NbAg<sub>3</sub>TeS<sub>3</sub> (R3m) was studied in HSE06@PBE, where its calculated bandgap energy equals 2.49 eV. Within PBE+D3(BJ), a vanadium substitutional on Hf in hafnium ditelluride (P-3m1) (1/9 substitution) (remark: doubtful) is found to have an energy of substitution of 1.83 eV.